Calculated properties

Crystal; Symmetry; Case; Functional; Remark; Result
otherwise clean Ge(001)-2x1 strained in plane by +1.5%; -; reaction H* + H* → H2(g) (recombinative desorption) at the two atoms of one dimer (Ge-H and Ge-H), 2.64 nm² cell; transition-state theory on HSE06-D3(BJ)//r²SCAN+rVV10; r2SCAN+rVV10 missed its lab check on barriers; "log10 of the rate constant of crossing the barrier in s⁻¹ (300 °C) -3.1; log10 of the rate constant of crossing the barrier in s⁻¹ (400 °C) -0.5; log10 of the rate constant of crossing the barrier in s⁻¹ (500 °C) 1.3"
gaseous Ga2(C4H7O2)2(Et)4 (C4H7O2 has SMILES CC(=O)C(C)[O-]); -; from the crystal with space group P-1, 2 formula units per primitive cell, hypothetical packing copied from the Al analogue, an ordered model of a disordered crystal; rev-vdW-DF2; -; "dipole moment 0.00 D; mean Ga-O bond length 2.171 Å; mean Ga-C bond length 1.982 Å"
bare ruthenium(0001); -; "reaction Ru(tmm)(CO)3 → C7H5O3Ru* + H* (by C-H scission; Ru(tmm)(CO)3 = tricarbonyl(trimethylenemethane)ruthenium) at a full inhibitor layer of butanethiol (bound by BuSH → C4H9S* + ½ H2; 5.7 per nm²), 1.57 nm² cell, gas at 10 Pa"; transition-state theory on optB88-vdW//r²SCAN+rVV10; "not checked against measurements; from a constrained structure, not a true saddle; the inhibitors move aside, over an unknown barrier; with estimated vibrations"; log10 of the rate constant of the reaction from the adsorbed state in s⁻¹ (250 °C) -35.0
zinc blende SiGe; -; pair made of a P substitutional on Ge and a Sb substitutional on Si, an ordered alloy, in its lowest form at each charge; DD-r²SCAN; not checked against measurements; "relaxation volume (charge 0) 9.5 Å³; slope of the formation energy with tensile biaxial strain in the (001) plane (charge 0) -67 meV/%; slope of the formation energy with tensile strain under uniaxial stress along [110] (charge 0, minimum over orientations) -70 meV/%; slope of the formation energy with tensile strain under uniaxial stress along [110] (charge 0, maximum over orientations) 6 meV/%"
gas-phase dissociative ionization e⁻ + SiF4(thf) → SiF3(thf) + F⁺ + 2 e⁻; -; thf: tetrahydrofuran; r²SCAN-D4//ωB97X-D3(BJ); not checked against measurements; thermochemical threshold energy at 0 K 24.22 eV
dissociation of NSi2H6 into SiH3NSiH2 and H in the gas phase; -; parent molecule: disilylaminyl radical; ωB97M-V//ωB97X-D3(BJ); not checked against measurements; bond dissociation energy at 0 K 1.72 eV
gas-phase dissociation OEt → C2H5 + O; -; parent molecule: ethoxyl radical; ωB97M-V//ωB97X-D3(BJ); "not checked against measurements; a structure keeps a stray imaginary mode"; bond dissociation energy at 0 K 4.03 eV
wurtzite-type Zn0.67Mg0.33O(0001) capacitor with Nb-terminated NbN(111) electrodes at zero bias; -; 8 cation planes thick, ordered alloy with zigzag chains of the rarer cation, rock-salt NbN strained to fit the film, single domain, planes counted from the interface that the polarization points away from; r²SCAN+rVV10; "not checked against measurements; an interface reacted"; "mean cation Bader charge in cation plane 7 1.17 e; mean cation Bader charge in cation plane 8 0.72 e"
cubic diamond (carbon); -; Mn substitutional, in its lowest form at each charge; HSE06; -; "lowest principal value of the elastic dipole (positive if it expands the crystal) (charge 0) 24.0 eV; middle principal value of the elastic dipole (positive if it expands the crystal) (charge 0) 24.0 eV; highest principal value of the elastic dipole (positive if it expands the crystal) (charge 0) 28.9 eV"
clean (111) surface of iridium; -; "surface Ir atom (bonded to H and 9 Ir, and to 2 B of the adsorbate; 0.2 Å above the adsorbate-free surface's top heavy atom) beside reacted B2H6 (split into B2H3 (on Ir) and 3 × H (on Ir)), coverage 0.98 per nm²"; RPBE ΔSCF on r²SCAN+rVV10 geometries; "its lab check passed, but had no case like this; other products may be lower"; "core-level Ir 4f7/2 binding energy (from the Fermi level, calibrated to one measured line) 60.79 eV; core-level Ir 4f7/2 binding-energy shift (relative to the substrate's own line) -0.01 eV"
wurtzite AlN with B on 4.17% of the cation sites; -; (0001) film at 0% biaxial strain, one quasi-random Al46B2N48 cell, uniform polarization reversal through the layered hexagonal structure; LDA; not checked against measurements; "switching barrier 403.9 meV per formula unit; energy of the reversed state relative to the start, with the dopants left in place 0.0 meV per formula unit"
the gas-phase dissociation WHCl5⁻ → WHCl4 + Cl⁻; -; -; ωB97M-V//ωB97X-D3(BJ); not checked against measurements; dissociation energy at 0 K 2.45 eV
F on O's site in amorphous InGaZnO4 of low density (4.75 g/cm³); -; at an O site originally bonded to In at 2.11 Å, In at 2.14 Å, In at 2.26 Å, Fermi level at the conduction band minimum, against ½F2 and ½O2; HSE06 (relaxed in HSE06); "a learned potential made the glass; not checked against measurements; one site in one model"; "formation energy (charge +1) -1.14 eV; formation energy (charge -1) -0.77 eV"
surface reaction H2O* + I* ⟶ HI* + OH* on the Co/Si-terminated CoSi(100) slab; -; -; optB88-vdW//rev-vdW-DF2; the same calculation in rev-vdW-DF2 missed its lab check; activation barrier from the separately adsorbed reactants 0.67 eV
the gas-phase dissociative ionization e⁻ + SiCl(OH)3 → SiCl(OH)2 + OH⁺ + 2 e⁻; -; -; PBE0-D3(BJ)//ωB97X-D3(BJ); not checked against measurements; thermochemical threshold energy at 0 K 18.47 eV
free-standing (001) slab of polar orthorhombic (Pca21) ZrO2 with 6 cation layers; -; polar axis c, at +3% biaxial strain, bare, faces named by its polarization as cut; r²SCAN+rVV10; "not checked against measurements; the film left that phase as it relaxed, and what it became depends on the search"; "excess energy per surface area (mean of both faces, relative to the equally strained crystal) 1.571 J/m²; energy relative to the bulk monoclinic (P21/c) phase without strain 574.4 meV per cation; vacuum level at the polarization's positive face minus that at its negative face -0.01 eV"
MoO adsorbed on Mo(110) precovered with 7.1 C per nm²; -; 1.12 nm² cell; rev-vdW-DF2; "the surface itself rearranges; the layer rearranges into a higher form than its reference, and a lower one may exist; the layer has a lower arrangement that the search missed; the search may have missed a lower arrangement of the layer; may include a further rebuilding of the surface"; "net Bader charge on the adsorbate 0.11 e; work function change on adsorption -0.62 eV; highest harmonic wavenumber of the adsorbate 535 cm-1"
amorphous phase of In-Ga-Zn-O with 2:1:2 cation stoichiometry; -; O atom (bonded to 1 In and 2 Ga at 1.86 to 2.15 Å), defect-free, quenched sample 1; r²SCAN; "such values missed their lab check; a learned potential made the glass"; "quadrupole coupling C_Q of ¹⁷O 3.91 MHz; field-gradient asymmetry η 0.20"
O-covered Pt(111) at a coverage of 7.5 O atoms/nm², starting from the clean surface; -; removal of one surface atom as Pt(g), 0.80 nm² cell; rev-vdW-DF2//r²SCAN+rVV10; "not checked against measurements; a rebuilt layer, which a real surface needn't reach; an upper bound; r2SCAN+rVV10's magnetism here may be an artefact"; removal energy (at the easiest site found, with any ligands taken from the surface) 6.22 eV
bare tungsten(110); -; "reaction [S]* + MoCl5 → Cl* + [S]MoCl4* at a full inhibitor layer of benzenethiol (bound by PhSH → C6H5* + S* + ½ H2; 2.0 per nm²), 1.48 nm² cell, gas at 10 Pa"; transition-state theory on r²SCAN+rVV10; "not checked against measurements; from a constrained structure, not a true saddle; the product can fall back, so it assumes a further step that takes 1 s; with estimated vibrations"; "log10 of the net rate per site in s⁻¹, ignoring competing reactions (250 °C) 1.7; log10 of the net rate per site in s⁻¹, ignoring competing reactions (400 °C) 1.3; log10 of the net rate per site in s⁻¹, ignoring competing reactions (550 °C) -0.7"
NH3 on an aminated monoclinic HfO2(001) slab with 3.8 bridging NH2 and 3.8 bridging OH per nm²; -; coverage 0.95 per nm², intact; RPA@PBEsol//r²SCAN+rVV10; "not checked against measurements; the surface is metastable, as it has a lower form"; adsorption energy (negative if bound) -0.84 eV
dissociation of TaHCl into TaH and Cl in the gas phase; -; -; r²SCAN-D4//ωB97X-D3(BJ); "not checked against measurements; includes a large, rough spin-orbit shift; a ground state's spin is unsure"; bond dissociation energy at 0 K 4.98 eV
the aqueous equilibrium [CdF(H2O)5]⁺ + F⁻ ⇌ [CdF2(H2O)4] + H2O; -; -; PBE0-D3(BJ)/SMD//B3LYP-D4 with 12 explicit outer waters; "the same calculation in ωB97M-V/SMD missed its lab check; the method's mean absolute error on like measurements is 2.2 log units"; log10 of the binding constant at 25 °C -2.8
intermediate 2 of the aqueous InCl2(H2O)-AsH2 + HCl reaction (In-As bond breaking, cluster model of InAs); -; "3 further explicit waters, etchant at 1 mol/L, its parts already together, a path on which the metal first binds the new group; at this point: with the bond whole and a new group other than water on the metal"; ωB97M-V/SMD//B3LYP-D4; -; "In-As Wiberg bond order (bond to the leaving group) 0.49; intrinsic atomic orbital charge on the central In 1.09 e; intrinsic atomic orbital charge on the leaving As 0.29 e"
interstitial hydrogen in an amorphous HfO2 stack between TiN(001) electrodes, enriched by 5.2 O per nm²; -; 2.4 Å from the electrode's outer plane at interface 1, 8.6×10¹³ per cm²; PBEsol; "one site in one model; only its sign was checked against measurements"; shift of the electron barrier (positive if the effective work function rises) -0.07 eV
an isolated pair of neutral Ne atoms; -; lowest electronic state found, head-on collision, by centre-of-mass energy; scalar-relativistic ωB97M-V; the same calculation in r2SCAN missed its lab check on noble gases' repulsion below 80 eV; "distance of closest approach (at 1 eV) 1.784 Å; distance of closest approach (at 3 eV) 1.550 Å; distance of closest approach (at 10 eV) 1.289 Å; distance of closest approach (at 30 eV) 1.046 Å; distance of closest approach (at 100 eV) 0.689 Å; distance of closest approach (at 300 eV) 0.4825 Å"
cobalt; P6_3/mmc; isolated [2-1-10] wire in vacuum, 0.46 nm in diameter,, 4 atoms per repeat; PBEsol; -; "share of the bulk's bonds lost in the ideal cut (bonds of up to 2.92 Å) 46 %; share of undercoordinated atoms in the ideal cut 100 %"
polar Pca2₁ phase of Hf0.5Zr0.5O2 with 6.25 cat.% Gd and compensating vacancies on 1.56% of O sites; -; (111) film at -2% biaxial strain, one quasi-random Hf15Zr15Gd2O63 cell, uniform polarization reversal with the polar and spacer layers swapping roles; r²SCAN; not checked against measurements; "switching barrier 43.8 meV per formula unit; energy of the reversed state relative to the start, with the dopants left in place 20.8 meV per formula unit; spontaneous polarization (half the charge switched along c) 50.6 μC/cm²"
initially bare anatase TiO2(101), after adsorbing 1.7 HCl per nm²; -; reaction HCl(g) → HCl(surface, split or whole), 1.16 nm² cell; r²SCAN+rVV10; not checked against measurements; "mean reaction energy (from zero up to this coverage) -1.19 eV; mean reaction energy (from 0.9 per nm² up to this coverage) -1.30 eV"
the gas-phase ligand exchange RuF5 + BH3 → RuHF4 + BH2F; -; -; ωB97X-D3(BJ); -; "reaction entropy at 298 K and 1 bar 16.5 J/(mol K); zero-point contribution to the reaction enthalpy 4.0 kJ/mol"
atomic Cl adsorbed on Ni/Si-terminated NiSi(010) (axes b < a < c); -; -; detailed balance with unit sticking on r²SCAN+rVV10//rev-vdW-DF2; the same calculation in rev-vdW-DF2 missed its lab check on binding energies; "log10 of the desorption rate constant in s⁻¹ (200 °C) -25.6; log10 of the desorption rate constant in s⁻¹ (300 °C) -18.7; log10 of the desorption rate constant in s⁻¹ (400 °C) -13.9"
polar Pca2₁ phase of ZrO2 with 3.12 cat.% Cd and compensating vacancies on 1.56% of O sites; -; stress-free, one quasi-random Zr31CdO63 cell; HSE06 on r²SCAN+rVV10 geometries; not checked against measurements; computed band gap (counting any defect levels) 4.63 eV